Computed values

Crystal; Case; Method; Remark; Isotropic ⁶⁹Ga hyperfine coupling a [MHz]; Axial ⁶⁹Ga hyperfine coupling b (A∥ = a + 2b) [MHz]
alpha-gallium nitride; nitrogen self-interstitial, charge +1, spin 1, about Cs symmetry, nucleus: Ga with 4 N at 1.90 to 1.96 Å, 1.96 Å from the atom with the most spin, mean of 3 alike; r2SCAN on HSE06 geometries; "the isotropic part lacks core polarization; in a test radical the isotropic part was over 25% off the all-electron value"; 55.1; 10.7